First-principles data

According to r2SCAN+rVV10, a 3-atom Ir cluster on bare Si0.5Ge0.5(100), with buckled dimers (p(2×2)) (lowest form found, including any reaction with the surface) (remark: an atom lies within the surface; it reacts with the surface, and a lower structure may well be missing) has a shortest Ir-Ir distance within the cluster of 3.00 Å, a shortest distance to a surface Si atom of 2.22 Å, a net Hirshfeld spin moment on the cluster of 0.2 μB and an adhesion energy against the free cluster frozen in this shape (positive if bound) of 18.43 eV.